DFT results

r2SCAN gives CaCrCuAs₂ (I4̄m2, no. 119) an unscreened Drude plasma frequency ħω_p of 2.99 eV, a minimum unscreened plasma energy over polarizations of 2.85 eV, a lowest plasmon energy ħω_pl of 15.71 eV, a fraction of incident sunlight absorbed by an opaque specimen of 60 %, a daylight transmittance of a 10 nm film of 41 % and a hyperbolic bandwidth of 0.00 eV. r2SCAN predicts that TaVFe₄ (F4̄3m, no. 216) has a CIELAB lightness L* of 82, a CIELAB red-green coordinate a* of 0.00, a color parameter b* of 4 and a colour coordinate C* (CIELAB) of 4. r2SCAN + SOC gives MgPtF₆ (C2/m, no. 12) a spin-orbit-induced spin splitting in the valence band of 0.00 meV, a VB spin-splitting coefficient α of 0.00 eV Å, a conduction band spin-splitting energy of 0.00 meV and a spin-splitting coefficient α for conduction electrons of 0.00 eV Å. r2SCAN+rVV10 gives YSnTe (P4/nmm) an optical dielectric constant (real part, 633 nm) of 0.64 and an imaginary permittivity ε″ at 633 nm of 5.9.